First-principles data

According to HISS, vacant As site near the boundary between HfO2 and GaAs(110) (site 3.1 Å inside GaAs from interface 1, where the upper (110) face of GaAs meets HfO2, with 4 Ga nearest neighbours) (remark: one site in one model; the defect moves or rebonds away from this site; not converged with the cell's size; the same calculation in HSE06 missed its lab check) has an Et − Ev (-1/-3), GaAs of 1.29 eV.
At the TASK level, a near-interface arsenic vacancy in the Al2O3/Ga-terminated GaAs(001) stack (7.6 Å into the GaAs from interface 1, the upper cation-terminated (001) face of GaAs against Al2O3, site bonded to 4 Ga) (remark: one site in one model; the same calculation in HSE06 missed its lab check) shows an Et − Ev (+1/-1), GaAs of 0.53 eV.